DFT results

| Compound | Space group | System | Method | Remark | Result |
|---|---|---|---|---|---|
| LaAlGe | No. 109 | +0.75% uniaxial strain along [110] | PBE | - | density of electronic states g(E) within roughly 0.2 eV on either side of the Fermi level 0.244 states/eV per atom; strain energy per atom 0.562 meV/atom; axial stress under uniaxial loading (tensile positive) 0.902 GPa |
| SrAl2ZrO6 | No. 44 | at 6 GPa | PBE0@PBE | - | calculated smallest direct gap 6.184 eV |
| AsVO4 | No. 63 | - | HSE06 | - | max. atomic spin moment m_s 1.867 μB |
| In2GaSb2P | Cm | - | PBE | - | V/N 31 Å³ per atom |
| La2CoNiSe6 | No. 148 | +1.5% shear strain between [1-100] and [0001] | PBE | - | density of electronic states g(E) within roughly 0.2 eV on either side of the Fermi level 0.591 states/eV per atom; spin polarization around the Fermi energy -13.16 %; max. atomic spin moment m_s 0.391 μB; strain energy per atom 0.229 meV/atom; τ_shear 0.228 GPa |
| tetragonal HfO2 | - | - | PW91 | doubtful: it includes the strain energy of another functional's geometry | ΔE vs. fluorite phase -36.25 meV/atom |
| GaAlN2 | No. 8 | - | PBEsol | - | E_f -1.0 eV per atom |
| SnGeSSe | No. 160 | - | r2SCAN | doubtful | direction-averaged hole mass m_h (harmonic mean) 0.332 mₑ |